Computed values

compound, method, remark, result
"InAs–GaAs alloy (47% GaAs) doped with Zn to 10^17.9 cm⁻³, grown at 850 °C, anion share 0.6 and a hydrogen partial pressure of 10^−1 bar, with a post-growth anneal at 400 °C", VASP (PBEsol with hybrid band edges), -, log10 of the free hole concentration p in cm⁻³ 17.83; log10 of the compensating charge concentration in cm⁻³ 15.87; supersaturation expressed as a chemical potential difference -0.920 eV
"CuGaO2:Na,Ag ([Na] = 10^18.5 cm⁻³, [Ag] = 10^20.5 cm⁻³) grown at 950 °C (anion share 1, Cu share 1)", our DFT code (r²SCAN), -, log10 of the free hole concentration p in cm⁻³ 19.81; decimal logarithm of the solubility in atoms per cubic centimetre 20.23
"niobium-doped WSe2 with a dopant concentration of 10^20.56 cm⁻³, grown at 800 °C and anion share 0.3", our DFT code (r²SCAN), -, log10 of the free hole concentration p in cm⁻³ 20.56; acceptor energy level 0.0823 eV; supersaturation expressed as a chemical potential difference -0.170 eV
Si:B ([B] = 10^18.15 cm⁻³) grown at 1200 °C, our DFT code (r²SCAN), -, log10 of the free hole concentration p in cm⁻³ 18.11; decimal logarithm of the solubility in atoms per cubic centimetre 20.15; supersaturation expressed as a chemical potential difference -0.723 eV
"zinc-doped GaSb with a dopant concentration of 10^19.56 cm⁻³, annealed at 400 °C after growth at 700 °C, an anion share of 0.75 and a hydrogen partial pressure of 10^−1 bar", VASP (PBEsol with hybrid band edges), -, log10 of the free hole concentration p in cm⁻³ 19.56; acceptor energy level 0.0107 eV; log10 of the compensating charge concentration in cm⁻³ 16.38; supersaturation expressed as a chemical potential difference -0.458 eV
"Si with 25% Ge, doped with 10^19.6 cm⁻³ Al, grown at 900 °C with 10^−1 bar of hydrogen, annealed at 300 °C", our DFT code (r²SCAN), -, log10 of the free hole concentration p in cm⁻³ 19.60; acceptor energy level 0.0268 eV; supersaturation expressed as a chemical potential difference -0.111 eV
"MoSe2, doped with 10^20.7 cm⁻³ Nb, grown at 1100 °C with anion share 0.72 and 10^−4 bar of hydrogen, annealed at 675 °C", our DFT code (r²SCAN), -, log10 of the free hole concentration p in cm⁻³ 20.70; decimal logarithm of the solubility in atoms per cubic centimetre 21.01; supersaturation expressed as a chemical potential difference -0.214 eV
"MoS2–WS2 alloy (10% WS2) doped with Ta to 10^20.6 cm⁻³, grown at 1100 °C, anion share 0.7 and a hydrogen partial pressure of 10^−2 bar, with a post-growth anneal at 500 °C", VASP (PBEsol with hybrid band edges), "hydrogen from H2 or its compound with the anion, whichever gives it the lower chemical potential", log10 of the free hole concentration p in cm⁻³ 20.60; decimal logarithm of the solubility in atoms per cubic centimetre 20.59; supersaturation expressed as a chemical potential difference 0.00535 eV
"beryllium-doped GaSb with a dopant concentration of 10^17.4 cm⁻³, grown at 600 °C and anion share 0.5", VASP (PBEsol), -, log10 of the free hole concentration p in cm⁻³ 19.39; log10 of the compensating charge concentration in cm⁻³ 14.08; supersaturation expressed as a chemical potential difference -0.736 eV
Si:Ga ([Ga] = 10^17.2 cm⁻³) grown at 850 °C, VASP (PBEsol with hybrid band edges), -, log10 of the free hole concentration p in cm⁻³ 17.16
"sodium-doped SnSe with a dopant concentration of 10^18.55 cm⁻³, grown at 300 °C and anion share 1", VASP (PBEsol with hybrid band edges), -, log10 of the free hole concentration p in cm⁻³ 18.56; acceptor energy level 0.00163 eV; decimal logarithm of the solubility in atoms per cubic centimetre 19.42; supersaturation expressed as a chemical potential difference -0.206 eV
"4H-SiC with aluminum and tin doping concentrations of 10^20.5 and 10^17.2 cm^-3, respectively, grown at 2200 °C, an anion share of 1 and a hydrogen pressure of 10^−1 bar", HSE06 defect energies in mass action, "hydrogen from H2 or its compound with the anion, whichever gives it the lower chemical potential", log10 of the free hole concentration p in cm⁻³ 19.75; supersaturation expressed as a chemical potential difference 0.206 eV